Q: What does GGA-PBEsol give for CSi5 in C222 (+3% biaxial strain in the (010) plane)?
A: The volume is 16.8 Å3/atom.

Q: What does OFR2 give for Cu2ZrSi in P63/mmc, No. 194?
A: The volume is 14.4 Å3/atom.